DFT results

Task: estimate the PBEsol ΔSCF on r²SCAN+rVV10 geometries result for a C atom (in C9H17HfN2; bonded to H, 2 C and Hf; one of 5 alike) of the adsorbed product of the step O-H* + HfCp(NMe2)3 → O-Hf(C5H5)(NMe2)2* + HNMe2 on α-cristobalite SiO2(101) with 4.9 single silanols per nm² (coverage 0.61 per nm²) (remark: not checked against measurements; the product may have lower forms).
Answer: core-level C 1s binding-energy shift (relative to C bonded to H, 2 C and Hf in gaseous HfCp(NMe2)3) 0.29 eV